First-principles data

According to PBEsol on r2SCAN+rVV10 geometries, a free-standing (001) film of 6 cation layers cut from polar orthorhombic (Pca21) HfO2 (polar axis c, with 2 H2O taken up on each face and 1 × (H⁺ taken off on the positive face and H⁺ added on the negative face) per 26 Å² cell) (remark: not checked against measurements; rough, as the bare film leaves this phase) has a ΔE_ads per cell for H2O on the clean film (negative for exothermic adsorption) of -5.858 eV.